{"formula": "O8 Sn6 Ti1", "sg": "F-43m", "xc": "r2SCAN+rVV10", "shear elastic modulus [GPa]": 18, "tensile modulus [GPa]": 46}
{"formula": "N2 U1 Zr1", "sg": "R-3m", "xc": "r2SCAN", "shear elastic modulus [GPa]": 130, "tensile modulus [GPa]": 328}
{"formula": "As1 Nb1 O5", "sg": "P4/n", "xc": "r2SCAN+D4", "shear elastic modulus [GPa]": 56, "tensile modulus [GPa]": 130}
{"formula": "C8 Cs1 Hf8 P4 Se8 Ta8", "sg": "P-6m2", "xc": "r2SCAN", "shear elastic modulus [GPa]": 30, "tensile modulus [GPa]": 76}
{"formula": "Pd3Zn23", "sg": "R3m", "xc": "r2SCAN", "shear elastic modulus [GPa]": 35, "tensile modulus [GPa]": 95}
{"formula": "N2 Nb1 Ti1", "sg": "R-3m", "xc": "PBEsol", "shear elastic modulus [GPa]": 174, "tensile modulus [GPa]": 443}
{"formula": "O11 Sb3 Tl3", "sg": "R-3", "xc": "r2SCAN", "shear elastic modulus [GPa]": 49, "tensile modulus [GPa]": 131}
{"formula": "Hg5 La2 Sn3", "sg": "Cmmm", "xc": "r2SCAN", "shear elastic modulus [GPa]": 16, "tensile modulus [GPa]": 44}
{"formula": "Sr4Bi6O19", "sg": "I23", "xc": "r2SCAN", "shear elastic modulus [GPa]": 31, "tensile modulus [GPa]": 78}
{"formula": "Hf17Te18", "sg": "P4mm", "xc": "r2SCAN+D3", "shear elastic modulus [GPa]": 37, "tensile modulus [GPa]": 89}
{"formula": "Cs1 Hf2 N6 Sc3", "sg": "P-3m1", "xc": "r2SCAN", "shear elastic modulus [GPa]": 104, "tensile modulus [GPa]": 259}
{"formula": "As1 Cs1 Sc2 Te3 Th1", "sg": "P-3m1", "xc": "r2SCAN", "shear elastic modulus [GPa]": 26, "tensile modulus [GPa]": 65}